First-principles data

Within r²SCAN, an O atom (bonded to 2 Ga and 1 Zn; 3.06 Å from the defect) at interstitial H (charge -1; as H on metal; nearest metals Ga at 1.7 Å, Zn at 1.7 Å, Ga at 3.0 Å, In at 3.3 Å and Ga at 3.4 Å) in amorphous InGaZnO₄ (a-InGaZnO₄) (remark: not checked against measurements; a learned potential made the glass; the structure isn't a minimum in HSE06; usually not the lowest form at this charge; without the cell's charged background, about 0.2 eV higher per unit of positive charge; with the core hole its sign may differ) is found to have a ΔEB(O 1s, initial state) with respect to the pristine-film O average of -0.64 eV and an initial-state O 1s core-level binding energy shift relative to the same atom in the defect-free structure of -0.42 eV.
An O atom (bonded to 3 Ga; 3.73 Å from the defect) at interstitial H (charge -1; as a hydroxyl; nearest metals Ga at 2.4 Å, Ga at 2.5 Å, Ga at 2.5 Å, Ga at 2.6 Å and Ga at 2.7 Å) in amorphous Ga₂O₃ (a-Ga₂O₃) was studied in r²SCAN (remark: not checked against measurements; a learned potential made the glass; metals trap two of the electrons, and in HSE06 such forms are almost never as stable as charge +1; includes a lasting rearrangement of the glass; without the cell's charged background, about 0.2 eV higher per unit of positive charge; with the core hole its sign may differ), where its ΔEB(O 1s, initial state) with respect to the pristine-film O average equals -0.04 eV and its initial-state O 1s core-level binding energy shift relative to the same atom in the defect-free structure equals -0.02 eV.
An O atom (bonded to 3 Ga; 2.75 Å from the defect) at an O vacancy holding one H (charge +1; as H on metal; the missing O was bonded to 3 Ga; nearest metals Ga at 1.8 Å, Ga at 2.2 Å, Ga at 2.3 Å, Ga at 2.8 Å and Ga at 3.4 Å) in amorphous indium gallium oxide with an atomic In:Ga ratio of 1:5 was studied in r²SCAN (remark: not checked against measurements; a learned potential made the glass; without the cell's charged background, about 0.2 eV higher per unit of positive charge; with the core hole its sign may differ), where its ΔEB(O 1s, initial state) with respect to the pristine-film O average equals 0.54 eV and its initial-state O 1s core-level binding energy shift relative to the same atom in the defect-free structure equals 0.35 eV.
Within r²SCAN, an O atom (bonded to 1 In, 1 Ga and 1 Zn; 2.63 Å from the defect) at interstitial H (charge -1; as H on metal; nearest metals Zn at 1.7 Å, Ga at 1.7 Å, Zn at 2.9 Å, Zn at 3.0 Å and In at 3.3 Å) in amorphous indium gallium zinc oxide with an atomic ratio of In:Ga:Zn = 1:1:2 (remark: not checked against measurements; a learned potential made the glass; usually not the lowest form at this charge; includes a lasting rearrangement of the glass; without the cell's charged background, about 0.2 eV higher per unit of positive charge; with the core hole its sign may differ) is found to have a ΔEB(O 1s, initial state) with respect to the pristine-film O average of -0.75 eV and an initial-state O 1s core-level binding energy shift relative to the same atom in the defect-free structure of -0.49 eV.